Formula; Case; Method; Remark; Result
Cu2O(100) surface bearing 5.6 bridging OH groups per nm², representing the native oxide of copper; reaction O-H* + RuCpEt(CO)2 → O-RuEt(CO)2* + CpH (RuCpEt(CO)2 = dicarbonyl(cyclopentadienyl)(ethyl)ruthenium), 1.43 nm² supercell; r²SCAN+rVV10; -; length of the new Ru-O bond in the product 1.94 Å
amorphous Ta2O5 with 4.7 OH per nm²; reaction Ru(tmm)(CO)3 → Ru(tmm)(CO)2* + CO (Ru(tmm)(CO)3 = tricarbonyl(trimethylenemethane)ruthenium), 1.27 nm² cell; r²SCAN+rVV10; "one patch of a glass that a learned potential made; the slab has a lower form"; length of the new Ru-O bond in the product 2.22 Å
amorphous HfO2 with 6.7 OH per nm²; reaction RuCpEt(CO)2 → Ru(C5H5)(CO)2* + Et* (RuCpEt(CO)2 = dicarbonyl(cyclopentadienyl)(ethyl)ruthenium), 1.19 nm² cell; r²SCAN+rVV10; one patch of a glass that a learned potential made; "length of the new Ru-O bond in the product 2.12 Å; length of the new C-Hf bond in the product 2.33 Å"